Simulation summary

With GGA-PBEsol, we obtain for Au2Ag6As [#71] a formation energy of 0.00 eV/atom.
Calculations on Fr3CuAg2Bi2 [#12] with HSE yield a formation energy of -0.25 eV/atom.
Calculations on NbV2Ge [#40] with r2SCAN+D3(BJ) yield a formation energy of -0.34 eV/atom.
Calculations on ordered Zn0.5Cd0.5Se2 [#14] with SevenNet-l3i5 (machine-learned potential) yield a formation energy of -0.34 eV/atom.
With DFT-LDA, we obtain for LiGaSTe [#156] (remark: doubtful: it includes the strain energy of another functional's geometry) a formation energy of -0.43 eV/atom.
Calculations on SrMnInP [#129] with PET-OMat-S (machine-learned potential) yield a formation energy of -0.55 eV/atom.
With WC, we obtain for BiTaO4 [#36] (remark: doubtful: it includes the strain energy of another functional's geometry) a formation energy of -2.26 eV/atom.
With MACE-MPA-0 (machine-learned potential), we obtain for Zn3Al2O6 [#160] a formation energy of -2.22 eV/atom.
With PET-OMAD-S (machine-learned potential), we obtain for W3Cu2Al4 [#12] a formation energy of 0.07 eV/atom.
Calculations on ordered BaMg0.75Zn0.25 [#123] with HSE yield a formation energy of -0.08 eV/atom.
With PET-OMAD-S (machine-learned potential), we obtain for In3B5P6As2 [#160] a formation energy of -0.02 eV/atom.
With HSE, we obtain for ScAgGa [P-6m2] (remark: doubtful: it includes the strain energy of another functional's geometry) a formation energy of -0.48 eV/atom.
Calculations on SrRuFeO6 [#163] with r²SCAN yield a formation energy of -1.68 eV/atom.
With MACE-MPA-0 (machine-learned potential), we obtain for Sr2AuGa [Amm2] (remark: doubtful: it relaxed to a cell whose proportions differ from the given one's by over 8%) a formation energy of -0.57 eV/atom.
With HSE, we obtain for Mg2AgO6I [#146] (R3 order with 62% unlike pairs) (remark: doubtful: it includes the strain energy of another functional's geometry) a formation energy of -1.17 eV/atom.
With GGA-PBEsol, we obtain for CoPtCuAl3 [Cmmm] a formation energy of -0.61 eV/atom.
Calculations on MgHg2S3 [Cc] with DFT-LDA (remark: doubtful: it includes the strain energy of another functional's geometry) yield a formation energy of -0.65 eV/atom.
With HSE, we obtain for ordered Pt5Se0.5S3.5 [#1] (remark: doubtful: it includes the strain energy of another functional's geometry) a formation energy of -0.44 eV/atom.
With N12, we obtain for ordered Sn0.2Ge0.7Si0.1 [#8] (remark: doubtful: it includes the strain energy of another functional's geometry) a formation energy of 0.05 eV/atom.
Calculations on C3H20N4Te10 [#42] with r2SCAN+rVV10 yield a formation energy of 0.12 eV/atom.
With r²SCAN, we obtain for Ge7S5Se2 [C2/m] (remark: doubtful: it includes the strain energy of another functional's geometry) a formation energy of -0.15 eV/atom.
Calculations on BaSrAu2Si2 [#187] with GGA-PBEsol yield a formation energy of -0.64 eV/atom.
Calculations on Hf2MnPt9 [P4/mmm] with rSCAN (remark: doubtful: it includes the strain energy of another functional's geometry) yield a formation energy of -0.96 eV/atom.
With rev-vdW-DF2, we obtain for Nb3VSe10 [#6] a formation energy of -0.47 eV/atom.
With DFT-LDA, we obtain for SrIn2SnO6 [R-3] (remark: doubtful: it includes the strain energy of another functional's geometry) a formation energy of -2.18 eV/atom.
Calculations on BeNaAgSiSe4 [I-4] (I-4 order with 33% unlike pairs) with PET-OMat-S (machine-learned potential) yield a formation energy of -0.51 eV/atom.
With r²SCAN, we obtain for BaRhCoSn2 [#129] a formation energy of -0.33 eV/atom.
Calculations on ScTiPbN [P-3m1] (P-3m1 order with 17% unlike pairs) with HSE (remark: doubtful: it includes the strain energy of another functional's geometry) yield a formation energy of -1.12 eV/atom.
With GGA-PBEsol, we obtain for InFeRh4Al2 [#123] (remark: not the ground state) a formation energy of -0.61 eV/atom.
With HSE, we obtain for MoPdSe4 [#14] a formation energy of -0.28 eV/atom.
Calculations on PbCo2F6 [#162] with r²SCAN yield a formation energy of -2.36 eV/atom.
With DFT-LDA, we obtain for Al3AsS3 [Cm] (remark: doubtful: it includes the strain energy of another functional's geometry) a formation energy of -0.93 eV/atom.